Calculated properties

Formula, Space group, Functional, Mass density [g/cm³], Decomposition energy ΔEd (compound minus competing phases) [meV atom⁻¹], Cohesive energy (E_coh) [eV atom⁻¹]
Pb2AgBr5, C2/c, PBE, 6.20, 28, 2.68